* TaNbCN in P3m1, neutral interstitial C (C_{i}), calculated in a cell of 36 atoms: r2SCAN maximum host-atom displacement Δr_max 0.102 Å
* ordered Ge0.5Si2.5N4 in Pm, neutral Li interstitial defect (Li_{i}), calculated in a cell of 28 atoms: PBEsol maximum host-atom displacement Δr_max 0.212 Å
* α-ZrSi in Pnma, neutral Si interstitial, 32-atom cell: PBEsol maximum host-atom displacement Δr_max 0.313 Å
* Ca2AsH in P4/mmm, neutral As interstitial, 32-atom cell: PBEsol maximum host-atom displacement Δr_max 0.810 Å
* Rh3Si2 in P-3m1, neutral O interstitial, 30-atom cell: PBEsol maximum host-atom displacement Δr_max 0.234 Å
* Zn3S2Se in Cm, neutral Zn interstitial, under +1.2% of biaxial strain in the (11-20) plane ({110} on the underlying cubic axes), 24-atom cell: PBE maximum host-atom displacement Δr_max 0.213 Å
* LaAlTa2O8 in C2, neutral O vacancy (site 2 of 4), 36-atom cell: r2SCAN maximum host-atom displacement Δr_max 0.913 Å
* half-Heusler YNiBi in F-43m, neutral N interstitial defect (N_{i}), calculated in a cell of 24 atoms: PBEsol maximum host-atom displacement Δr_max 0.309 Å